Calculated properties

monoclinic NiPdSi2 in P2_1/m, (001) face, 5.8 Å thick layer by DFT (PBEsol) (remark: doubtful: the k-mesh, or the interpolation on it, may be too coarse) -> N(E) within ~0.2 eV of EF 0.544 states/eV per atom
tetragonal O6SnSr2Ti in I4/m, neutral Sr vacancy (V_Sr), 30-site supercell by DFT (PBEsol) (remark: doubtful: the moment doesn't fit the electron count, so bands are partly filled on this k-mesh) -> net spin magnetization integrated over the cell 0.749 μB, largest local spin magnetic moment μ_spin 0.060 μB
gray As in R-3m by DFT-LDA -> theoretical VBM–CBM gap 0.00 eV; vs experiment: As (grey amorphous): band gap = 1.2 eV (300 K)
NiAl6 in R-3m, (11-20) surface, 5.6 Å film by DFT (PBEsol) -> N(E) within ~0.2 eV of EF 0.408 states/eV per atom
orthorhombic CdS2SeZn2 in Imm2 by DFT (PBEsol) -> theoretical VBM–CBM gap 1.17 eV
monoclinic Co2NiPtSi4 in Pm by MS2 (remark: doubtful: it includes the strain energy of another functional's geometry) -> ΔHf -0.47 eV per atom
cubic Pd in Fm-3m, neutral interstitial Pd (Pd_i), 27-atom supercell, elemental reference states by MEAM (force field) -> formation energy E_f 7.10 eV
monoclinic FePtSi2 in P2_1, (001) face, 4.7 Å thick layer by SCAN (remark: doubtful: it includes the strain energy of another functional's geometry) -> E_surf 1.16 J/m^2
LiTiO2 in I41/amd, (100) surface, 8.1 Å film by DFT (PBE) -> E_surf 0.87 J/m^2
CsKSnCl6 in F-43m by DFT (PBE) -> effective mass of electrons 0.51 m_0
tetragonal CSi5 in I-4m2, (100) face, hydrogen-terminated film, 5.4 Å thick by DFT (PBEsol) -> ionization potential (IP) 4.09 eV
Hg2ZnS2Se in P3m1, (11-20) surface, 4.2 Å film by DFT (PBE) -> EA 4.19 eV